MACE-MPA-0 (machine-learned potential) run on LiCl (space group R-3m), Zn substituting for Li, under +1% of biaxial strain in the (111) plane, 1 in 16 finished: substitution energy = 2.58 eV
PET-OMat-S (machine-learned potential) run on Ga7AsSb6 (space group Cm), Sn_Sb (site 3 of 6), 1 out of 18 finished: substitution energy = 0.56 eV
revPBE+D3(BJ) run on Ga3Al2As5 (space group R3m), Sb_As (site 1 of 5), 1 out of 20 (remark: doubtful: it includes the strain energy of another functional's geometry) finished: substitution energy = 0.73 eV
MACE-MPA-0 (machine-learned potential) run on Ge3Si (space group P3m1), As substituting for Si (site 2 of 2), 1 in 8 finished: substitution energy = -0.09 eV
r2SCAN run on 4H-SnS2 (space group P63mc), Cl substituting for S (site 2 of 2), 1 in 16 (remark: doubtful: it includes the strain energy of another functional's geometry) finished: substitution energy = -0.14 eV
r2SCAN run on defect chalcopyrite cadmium aluminum selenide, Ag_Cd, 1 out of 5 finished: substitution energy = 2.00 eV
PBEsol run on GeSi7 (space group R3m), Ga substituting for Si (site 1 of 7), 1 in 28 finished: substitution energy = 0.44 eV
AM05 run on Co3PdGeSi3 (space group R3), Sb_Ge, 1 out of 4 (remark: doubtful: it includes the strain energy of another functional's geometry) finished: substitution energy = 1.52 eV
rev-vdW-DF2 run on WMo3Te8 (space group P-6m2), Sb_Te (site 2 of 4), 1 out of 24 (remark: doubtful: it includes the strain energy of another functional's geometry) finished: substitution energy = 1.09 eV
WC run on fluorite-type strontium difluoride, Ag_Sr, 1 out of 8 (remark: doubtful: it includes the strain energy of another functional's geometry) finished: substitution energy = 9.36 eV
PBEsol run on Ga4AlN5 (space group R3m), Cd_Ga (site 2 of 4), 1 out of 16 finished: substitution energy = 3.85 eV
PBE run on CuBi (space group P63/mmc), Sb substituting for Bi, 1 in 16 (remark: doubtful: it includes the strain energy of another functional's geometry) finished: substitution energy = -0.12 eV
r2SCAN run on 211 MAX phase vanadium aluminium carbide, In_Al, 1 out of 8 finished: substitution energy = 0.89 eV
PBE run on WMoN2 (space group P3m1), Hf_W (site 2 of 2), 1 out of 8 (remark: doubtful) finished: substitution energy = -2.53 eV
PET-MAD-S 1.6 (machine-learned potential) run on SnSiC2 (space group R3m), Al substituting for Si, 1 in 7 finished: substitution energy = 0.40 eV
PBE+D3 run on Si2GeN4 (space group P21/m), C substituting for N (site 2 of 4), 1 in 16 (remark: doubtful: it includes the strain energy of another functional's geometry) finished: substitution energy = 3.08 eV